ωB97M-V//ωB97X-D3(BJ) gives gaseous OsCl3 (name: osmium trichloride) a weight of Os-centered 5d orbitals in the vertical-ionization hole orbital of 80 %, a weight of Os-centered 6s orbitals in the vertical-ionization hole orbital of 18 % and an RMS radius of the orbital vacated by vertical ionization of 1.2 Å.
ωB97M-V//ωB97X-D3(BJ) predicts that gaseous OsO2Cl (name: chlorodioxoosmium) has a weight of Os-centered 5d orbitals in the vertical-ionization hole orbital of 56 %, a weight of O-centered 2p orbitals in the vertical-ionization hole orbital of 24 %, a weight of Cl-centered 3p orbitals in the vertical-ionization hole orbital of 19 % and an RMS radius of the orbital vacated by vertical ionization of 1.6 Å.
ωB97M-V//ωB97X-D3(BJ) gives gaseous OsMe3 (name: trimethylosmium) a weight of Os-centered 5d orbitals in the vertical-ionization hole orbital of 90 %, a weight of H-centered 1s orbitals in the vertical-ionization hole orbital of 8 % and an RMS radius of the orbital vacated by vertical ionization of 1.4 Å.